Computed values

According to rev-vdW-DF2, the band of the Si-O stretch of OH bonded to Si (mixed with the motion of the slab's own bonds; 2 modes per cell) at the reacting site before the step O-H* + HfCl4 → O-HfCl3* + HCl on (101) surface of low cristobalite (SiO2) carrying 2.4 Me3SiO and 2.4 OH groups per nm² (1.6 nm² per periodic cell) (remark: not checked against measurements; one of several forms of this termination) has an out-of-plane IR intensity per cell of 18 km/mol.
According to DFT-PBEsol, the band of the bend of OH bonded to Ga and In (one mode per cell) at the reacting site before the step O-Si(SiCl3)Cl2* + H2O → O-Si(SiCl3)Cl(OH)* + HCl (earlier: Si2Cl6 binds at O-H and loses Cl as HCl; SiCl3 = trichlorosilyl) on amorphous InGaZnO4 with a surface OH density of 6.9 nm⁻² (1.2 nm² per periodic cell) (remark: not checked against measurements; one small patch, and a learned potential made the glass; rough, from few k-points) has an in-plane infrared intensity I_x + I_y per cell of 240 km/mol.
According to DFT-PBEsol, the band of the Mo-N stretch of N bonded to Mo and Si (mixed with the twist of NH2 bonded to two Si; Si-N stretch of N bonded to Mo and Si; one mode per cell) at the reacting site after the step N-MoF5* + N2H4 → N-MoF4(NHNH2)* + HF (earlier: MoF6 binds at N-H and loses F as HF; one surface proton had also moved) on β-Si3N4(0001) with 6.0 NH2/nm² and 6.0 NH/nm² (1.5 nm² per periodic cell) (remark: not checked against measurements; the product may have lower forms) has an out-of-plane IR intensity per cell of 180 km/mol.
At the rev-vdW-DF2 level, the band of the wag of NH2 bonded to Si (2 modes per cell) at the reacting site before the step N-H* + Hf(NEtMe)4 → N-Hf(NEtMe)3* + HNEtMe on Si(100)-(2×1), with one NH2 and one H on each dimer, and every NH2 on the same side of the row (1.2 nm² cell) (remark: not checked against measurements) shows an out-of-plane IR intensity per cell of 97 km/mol.
At the DFT-PBEsol level, the band of the bend of OH bonded to two Al (the 3rd highest in wavenumber of 4 such; one mode per cell) at the reacting site after the step O-SiMe3* + AlMe3 → O-AlMe2* + SiMe4 (earlier: SiMe3(NMe2) binds at O-H and loses NMe2 as HNMe2) on hydroxylated α-Al2O3(0001) surface with 15.3 bridging OH groups per nm² (1.4 nm² per periodic cell) (remark: not checked against measurements; the product may have lower forms; less sure, as it couples to atoms that were held; rough, from few k-points) shows an in-plane infrared intensity I_x + I_y per cell of 330 km/mol.
According to r2SCAN+rVV10, the band of the rock of CH3 bonded to Pt (6 modes per cell) at the reacting site after the step Pt(MeCp)Me3 → C9H15Pt* + H* (Pt(MeCp)Me3 dissociates at a C-H bond of the ring's methyl) on Ru(0001) covered by a quarter monolayer of hcp-hollow O in a (2×2) structure (1.0 nm² per periodic cell) (remark: not checked against measurements; the product may have lower forms) has an out-of-plane IR intensity per cell of 10 km/mol.
At the DFT-PBEsol level, the band of the antisymmetric C-H stretch of CH3 bonded to three Mo (one mode per cell) at the reacting site after the step GaMe3 → GaMe2* + Me* on adsorbate-free Mo(110) (1.1 nm² per periodic cell) (remark: not checked against measurements; the product may have lower forms) shows an out-of-plane IR intensity per cell of 0.0 km/mol.
According to rev-vdW-DF2, the band of the O-H stretch of hydrogen-bonded OH bonded to two Hf (the 3rd highest in wavenumber of 3 such; one mode per cell) at the reacting site after the step O-H* + TaCl5 → O-TaCl4* + HCl on hydroxylated m-HfO2(-111) with 2.3 terminal and 2.3 bridging OH groups per nm² (1.3 nm² per periodic cell) (remark: not checked against measurements; the product may have lower forms) has an out-of-plane IR intensity per cell of 23 km/mol.
At the r2SCAN+rVV10 level, the band of the umbrella of CH3 bonded to Si (3 modes per cell) at the reacting site after the step SiMe3(NMe2) → SiMe3* + NMe2* on adsorbate-free Cu(110) (1.1 nm² per periodic cell) (remark: not checked against measurements; the product may have lower forms) shows an out-of-plane IR intensity per cell of 0.3 km/mol.
According to rev-vdW-DF2, the band of the symmetric Ti-F stretch of F bonded to three Ti (mixed with the motion of the slab's own bonds; the lower in wavenumber of 2 such; 11 modes per cell) on TiN(111), with a full layer of F in the places of the next N (0.9 nm² cell) (remark: not checked against measurements; an idealized termination; less sure, as it couples to atoms that were held) has an out-of-plane IR intensity per cell of 0.0 km/mol.
At the DFT-PBEsol level, the band of the scissor of SH2 bonded to Zn (3 modes per cell) at the reacting site before the step S-H* + SiMe3(NMe2) → S-SiMe3* + HNMe2 on zinc-blende ZnS(110), with one H2S for each top Zn, a third of them split into SH and H (1.2 nm² cell) (remark: not checked against measurements; rough, from few k-points) shows an in-plane infrared intensity I_x + I_y per cell of 370 km/mol.